DFT results

1. tetragonal CeAgAs2 (P4/nmm, No. 129), (100) surface plane, film thickness 4.0 Å: optPBE-vdW (remark: doubtful: it includes the strain energy of another functional's geometry) specific surface energy 1.09 J/m^2
2. trigonal ordered Cd0.25Zn0.75Se0.75Te0.25 (P3m1, No. 156), (11-20) surface plane, film thickness 10.3 Å: PET-OMat-S (machine-learned potential) specific surface energy 0.11 J/m^2
3. InGaNAs (R3m): GGA-PBEsol bulk modulus K 85 GPa
4. orthorhombic Y3AlC3 (Pmma, No. 51), Sn substitutional on Al (Sn_Al), 1 of 4 replaced: MACE-MPA-0 (machine-learned potential) substitution energy -0.15 eV
5. tetragonal Ta5VSn2 (P-4m2, No. 115), Mo substitutional on vanadium (Mo_V), 1 of 4 replaced: r²SCAN density of states within about 0.4 eV of the Fermi energy 0.962 states/eV per atom
6. rhombohedral Ta3TiVC5 (R3m, No. 160), neutral missing vanadium atom (Va_V), 40 atoms/cell: GGA-PBEsol density of states within about 0.4 eV of the Fermi energy 0.321 states/eV per atom
7. tetragonal Pt2Ag (I4/mmm, No. 139), Au substitutional on Pt (Au_Pt), 1 of 18 replaced: r²SCAN unit cell dimension a 2.762 angstrom, cell length c 12.54 angstrom, mean dopant-site bond length (CN = 12) 2.829 angstrom, volume change per atom 0.481 %
8. hexagonal ordered YTe0.5Se0.5 (P63/mmc, No. 194): PET-MAD-S 1.6 (machine-learned potential) average volume per atom 26.5 Å³ per atom
9. monoclinic La4ZrSc3Bi2Sb2 (C2, No. 5): HSE average volume per atom 29.1 Å³ per atom
10. monoclinic TaMoCuAl8 (Cm, No. 8): r²SCAN unit cell dimension a 9.300 angstrom, lattice constant b 3.699 angstrom, cell length c 10.11 angstrom
11. trigonal Cs2KI3 (P-3m1, No. 164), (10-10) surface plane, film thickness 13.6 Å: EV93 CBM depth below vacuum 2.02 eV
12. tetragonal CaMgZn2Al (I-4m2, No. 119), (100) surface plane, film thickness 8.4 Å: SevenNet-l3i5 (machine-learned potential) specific surface energy 0.67 J/m^2
13. trigonal Pb2CdSTe2 (P-3m1, No. 164): HSE unit cell dimension a 4.381 angstrom, cell length c 10.66 angstrom, ρ 7.630 g/cm³, average nearest-neighbor distance 3.021 angstrom, min. internuclear distance 3.005 angstrom
14. orthorhombic CsRbTlBi (Imm2, No. 44), (010) surface plane, film thickness 15.7 Å: HISS CBM depth below vacuum 1.99 eV
15. MgCd2HgTe4 (I-4): optB86b-vdW calculated widest band gap in the vicinity of the Fermi level 0.609 eV, calculated energy separation between the highest filled and lowest empty states 0.609 eV
16. cubic La6In2CO (Fm-3m, No. 225), Si substitutional on C (Si_C), 1 of 4 replaced: PET-OMAD-S (machine-learned potential) substitution energy 0.84 eV